Computed values

Ni3Zr (P63/mmc)
functional: r2SCAN meta-GGA
cell volume per atom: 12.8 Å3/atom

BEuH2Rh4 (Cmmm)
functional: r2SCAN meta-GGA
net spin moment: 0.66 μB per atom

CaO4Sb2 (C2/m)
functional: r2SCAN+rVV10
cell volume per atom: 16.4 Å3/atom

CuN3PSc (Cc)
functional: HSE06 hybrid DFT
theoretical smallest direct band-gap energy Eg,dir: 2.98 eV
mass density: 4.47 g/cm^3

Mg2PtSi (P63/mmc)
functional: r2SCAN meta-GGA
enthalpy of formation: -0.47 eV atom⁻¹

F30MgV4Zr5 (P-1)
functional: r2SCAN+U
cell volume per atom: 16.4 Å3/atom

KAlH3 (R-3m)
functional: r2SCAN meta-GGA
enthalpy of formation: -0.20 eV atom⁻¹

MoF3 (Pnma)
functional: r2SCAN meta-GGA
theoretical bandgap energy: 2.44 eV

La6Co5TeO18 (P21/c)
functional: r2SCAN+U
remark: the magnetic order is undecided
net spin moment: 0.30 μB per atom

CCd2F2N2 (P2/m)
functional: GGA-PBEsol
cell volume per atom: 14.2 Å3/atom

B2NbNi2 (C2/m)
functional: GGA-PBE
mass density: 7.63 g/cm^3
energy relative to the most stable decomposition products: 119 meV/atom
E_coh per atom: 6.23 eV atom⁻¹
total density of states (TDOS) at EF: 0.70 per eV per atom

palmierite-type Ba3Nb2O8 (R-3m)
functional: r2SCAN meta-GGA
G: 27 GPa
elastic modulus: 73 GPa